Computed values

Crystal, Space group, Functional, Result
In2Sn2Sr, I4/mmm, r²SCAN, unscreened plasma energy of free electrons 6.20 eV; least unscreened plasma energy over polarisations 2.44 eV; lowest plasmon 11.48 eV; sunlight absorbed by an opaque piece 36 %; daylight through a 10 nm film 18 %; width of hyperbolic range 0.86 eV
AlCa12Zn6, Im-3, r²SCAN, unscreened plasma energy of free electrons 2.29 eV; lowest plasmon 10.37 eV; plasmonic quality −ε1/ε2 at 633 nm 1.4; sunlight absorbed by an opaque piece 31 %; daylight through a 10 nm film 46 %; mean interband ε2 from 800 to 2500 nm 39